First-principles data

Cs2PdI3Cl3 (R3m) | HSEsol | atomic volume 35.6 Å³/atom
rubidium hexafluorobismuthate (RbBiF6) (Fm-3m, No. 225) | PBE0 | calculated band gap 6.70 eV